{"formula": "La2ZnTiO6", "sg": "P21/c", "case": "(010) surface, 5.6 Å film", "xc": "DFT-r2SCAN", "electron affinity (EA) [eV]": 1.74}
{"formula": "lithium chromium chloride (Li5CrCl8)", "sg": "Cmmm", "xc": "DFT-r2SCAN", "calculated widest gap in the density of states around EF [eV]": 2.733, "calculated HOMO-LUMO gap [eV]": 2.733}
{"formula": "nickel chloride", "sg": "P6_3mc", "xc": "MS2", "magnetization M [Bohr magnetons per atom]": 0.67}
{"formula": "silver zirconium chloride (Ag2ZrCl6)", "sg": "R-3", "case": "(0001) face, 5.8 Å film", "xc": "TASK", "ionization potential [eV]": 7.25}
{"formula": "Ni5Ge", "case": "(100) film, about 11 Å thick, with Pt for the outermost Ni", "xc": "DFT-r2SCAN", "density of electronic states g(E) within roughly 0.2 eV on either side of the Fermi level [states/eV per atom]": 0.827, "spin polarization near EF [%]": -45.77, "highest spin moment of any atom [Bohr magnetons]": 0.649}
{"formula": "Ga3Al4P6As", "sg": "R3m", "case": "Ge_Ga (next to 4 P), 1 in 9", "xc": "WC", "calculated widest gap in the density of states around EF [eV]": 0.712, "calculated HOMO-LUMO gap [eV]": 0.000}
{"formula": "Fe-Pt-Pd-Ni compound FePtPdNi5", "sg": "Amm2", "xc": "optPBE-vdW", "density of electronic states g(E) within roughly 0.4 eV on either side of the Fermi level [states/eV per atom]": 1.247, "highest spin moment of any atom [Bohr magnetons]": 2.892}
{"formula": "La-Zn-In compound La6ZnIn5", "sg": "Cmmm", "case": "(100) face, 8.2 Å film", "xc": "AM05", "density of electronic states g(E) within roughly 0.2 eV on either side of the Fermi level [states/eV per atom]": 1.248}
{"formula": "tin telluride (Sn3Te4)", "sg": "R-3m", "xc": "optB86b-vdW", "density of electronic states g(E) within roughly 0.4 eV on either side of the Fermi level [states/eV per atom]": 0.510}
{"formula": "Mg-Sc-Ir compound MgSc6Ir5", "sg": "Immm", "case": "(001) face, 6.9 Å film", "xc": "DFT-HSE06", "density of electronic states g(E) within roughly 0.2 eV on either side of the Fermi level [states/eV per atom]": 0.595}
{"formula": "ordered Cs0.2Rb0.8I", "sg": "R-3m", "xc": "DFT (LDA)", "remark": "doubtful: it includes the strain energy of another functional's geometry", "heat of formation [eV/atom]": -1.80}
{"formula": "titanium zinc oxide (Ti3Zn2O)", "case": "(001)-oriented film, about 8 Å thick (on the ordered crystal's own axes), with Hf for the outermost Ti", "xc": "DFT-r2SCAN", "density of electronic states g(E) within roughly 0.2 eV on either side of the Fermi level [states/eV per atom]": 0.646, "spin polarization near EF [%]": -1.58, "highest spin moment of any atom [Bohr magnetons]": 1.041}
{"formula": "ZrIBr2", "sg": "Cmcm", "xc": "r2SCAN-L", "density of electronic states g(E) within roughly 0.4 eV on either side of the Fermi level [states/eV per atom]": 0.616}
{"formula": "Pb3GeSn8S8Te2Se2", "sg": "Cm", "xc": "DFT-r2SCAN", "average distance between Pb and its 6 nearest neighbours [angstrom]": 3.071, "average distance between Ge and its 6 nearest neighbours [angstrom]": 2.944}
{"formula": "Ge3P4", "sg": "P-43m", "case": "Cu_i^0, 28-atom cell, Ge-rich", "xc": "MACE-MPA-0 (machine-learned potential)", "formation energy E_f [eV]": -0.84}
{"formula": "ordered W0.5Mo4.5Ge3", "sg": "C2", "case": "W_Ge^0 (next to 9 Mo and 1 W), 32-atom cell, from the pure elements", "xc": "DFT-HSE06", "remark": "doubtful: it includes the strain energy of another functional's geometry", "formation energy E_f [eV]": 1.16}